First-principles data

hafnia (space group P4₂/nmc, #137), -0.8% uniaxial strain along [110] by GLLB-SC => electron band mass 0.98 mₑ
silver orthovanadate (space group Imm2, #44) by DFT (PBEsol) => E_f -0.94 eV/atom
C2H6Cd (space group P21/c) by HSE06+D3(BJ) => calculated direct band gap 5.022 eV
K₂H₄CoS₂O₁₀ (space group P1̄, #2) by HSE12s => magnetic moment per atom 0.16 μ_B/atom